{"compound": "non-crystalline InGaZnO4 formed by cooling at 3 kelvin per picosecond", "system": "O atom (bonded to 2 Ga and 1 Zn at 1.81 to 1.93 Å), defect-free, melt-quenched sample 3", "method": "r²SCAN with semicore states", "remark": "such values missed their lab check; a learned potential made the glass", "nuclear quadrupole coupling constant C_Q of ¹⁷O [MHz]": 5.25}